Q: What does r2SCAN on HSE06 geometries give for a Ti-for-Si substitution in 4H-carborundum (#186) (4H polytype, charge -1, spin 1/2, on the quasi-cubic site of Si, about C1 symmetry, nucleus: Si with 4 C at 1.83 to 1.90 Å, 3.08 Å from the atom with the most spin, mean of 2 alike) (remark: not fully relaxed; sensitive to the k-mesh)?
A: The atomic spin population (Voronoi partitioning) is 0.009 electrons.

Q: What does r2SCAN on HSE06 geometries give for Ga on a lattice site next to Sn on a lattice site in elemental silicon (charge 0, spin 1/2, about C3v symmetry, nucleus: Si with 3 Si at 2.34 to 2.35 Å and 1 Sn at 2.53 Å, 2.53 Å from the atom with the most spin, mean of 3 alike) (remark: probably depends on the cell's size)?
A: The atomic spin population (Voronoi partitioning) is 0.022 electrons.